PBE0-D3(BJ)//ωB97X-D3(BJ) predicts that gas-phase Cl⁺ formation via e⁻ + YCl → Y + Cl⁺ + 2e⁻ (remark: not checked against measurements; an atom's spin-orbit lowering may be too small) has a 0 K thermochemical threshold energy of 18.10 eV. PBE0-D3(BJ)//ωB97X-D3(BJ) gives the gas-phase dissociative electron attachment e⁻ + SiH3(NEt2) → SiH3 + NEt2⁻ (remark: not checked against measurements) a 0 K thermochemical threshold energy of 2.96 eV. ωB97M-V//ωB97X-D3(BJ) gives the gas-phase dissociative ionization e⁻ + V(OMe)4 → V(OMe)3 + OCH3⁺ (rearranged) + 2 e⁻ (remark: not checked against measurements) a 0 K thermochemical threshold energy of 10.53 eV. CCSD(T)//ωB97X-D3(BJ) predicts that the gas-phase dissociative ionization e⁻ + Al(OMe) → Al + OCH3⁺ (rearranged) + 2 e⁻ (remark: not checked against measurements) has a 0 K thermochemical threshold energy of 12.23 eV.